DFT results

Task: estimate the PBEsol result for Cu₂HgSnTe₄ [I4̄].
Answer: power reflection coefficient at 589 nm 37.81 %, optical constant n at 589 nm 3.325, extinction coefficient at 589 nm 1.637, optical constant n at 193 nm 1.274 and extinction coefficient at 193 nm 2.122

Q: What does r2SCAN give for In₆PSb₅ [Pmmm] (remark: doubtful)?
A: The power reflection coefficient at 589 nm is 69.71 %, the optical constant n at 589 nm is 3.047, the extinction coefficient at 589 nm is 4.884 and the extinction coefficient at 193 nm is 2.090.